Calculated properties

YFeCrSi2 in I-4m2, (100) face, 7.7 Å thick layer by WC → WF 3.86 eV
TaWGe in P-62m, (10-10) face, 18.3 Å thick layer by r²SCAN → WF 4.60 eV
Ti2Ag5 in I4/mmm, (110) face, 8.2 Å thick layer by r2SCAN+rVV10 → WF 4.11 eV
CuZn2P2O8 in P-1, (001) face, 18.4 Å thick layer by vdW-DF-C09 (remark: doubtful) → WF 6.63 eV
Pt5Ag6 in C2/m, (001) face, 13.3 Å thick layer by HSE06 → WF 4.74 eV
Ti3Mo3Al2 in R32, (10-10) face, 8.1 Å thick layer by r2SCAN+SOC → WF 3.96 eV
VCrRuGa in F-43m, (110) face, 8.4 Å thick layer by WC (remark: doubtful) → WF 4.46 eV
Ba4InO in I41/a, (001) surface, 4.5 Å film by vdW-DF → WF 0.56 eV
BaAg2Ge2, thin (100)-oriented layer, thickness ~9 Å, Cu replacing the outermost Ag atoms by PBEsol → WF 3.55 eV
CuAu5Sn4, thin (110)-oriented layer, thickness ~12 Å, Ag replacing the outermost Sn atoms by vdW-DF2 → WF 4.86 eV
ScFeGe in I4/mmm, (100) face, 7.8 Å thick layer by r²SCAN (remark: doubtful) → WF 3.94 eV
RuNiSi, thin (001)-oriented layer, thickness t ≈ 10 Å (ordered-cell indices), Pd substitution at the outermost Ni sites by PBEsol → WF 4.70 eV
CuPtSb in F-43m, (110) face, 12.9 Å thick layer by BLYP → WF 4.42 eV
RuIn3 in P42/mnm, (100) face, 10.5 Å thick layer by PBEsol → WF 4.11 eV
HfAgCuIn in F-43m, (110) surface, 13.8 Å film by HSE06 (remark: doubtful: the cells may differ in a second way, such as a distortion that only some of them made, so their differences needn't come from the stated change) → WF 4.24 eV
Rh2NiAl4 in R-3m, (11-20) face, 10.3 Å thick layer by HSEsol → WF 4.82 eV
LaNiCuAl2 in P4/nmm, (100) face, 6.3 Å thick layer by PBEsol → WF 3.65 eV
Ti3Co2 in P4/mmm, (110) face, 8.3 Å thick layer by PBEsol → WF 4.05 eV
CaPdIn2 in Cmcm, (001) face, 3.9 Å thick layer by HSE03 → WF 3.54 eV
SrGaSi in P-6m2, (11-20) face, 4.2 Å thick layer by HSE06 → WF 3.50 eV
Sb5Se8 in F-43m, (001) face, 11.7 Å thick layer by TM → WF 4.69 eV
Zn2InSb2 in P-3m1, (11-20) surface, 8.6 Å film by HSE06 → WF 4.75 eV
Zr4TiIn3 in I4/mmm, (100) face, 6.5 Å thick layer by LDA → WF 4.06 eV
Zr6N5 in C2/m, (110) face, 13.9 Å thick layer by HISS → WF 3.30 eV
Zr6Ti12O in R-3m, (0001) face, 9.6 Å thick layer by HISS → WF 4.57 eV
RhAl8 in I4/mmm, (100) face, 12.6 Å thick layer by HSE06 → WF 3.94 eV
CaYIr2Ga in Imm2, (010) face, 8.6 Å thick layer by HSEsol (remark: doubtful) → WF 3.45 eV
HfTiN in P3m1, (11-20) face, 6.2 Å thick layer by HSE06 → WF 3.12 eV
TiRu2Ge, thin (110)-oriented layer, slab thickness of about 8 Å by MS-PBEl → WF 4.24 eV
MgIr2Sn2, thin (10-10)-oriented layer, thickness t ≈ 12 Å (ordered-cell indices), Pt substitution at the outermost Ir sites by mTASK → WF 4.27 eV
Mg3RhAg2, thin (101)-oriented layer, thickness t ≈ 9 Å (ordered-cell indices), Cd substitution at the outermost Ag sites by r²SCAN → WF 3.63 eV
LaPdIn2, thin (001)-oriented layer, thickness ~11 Å, Zn replacing the outermost In atoms by HISS → WF 3.87 eV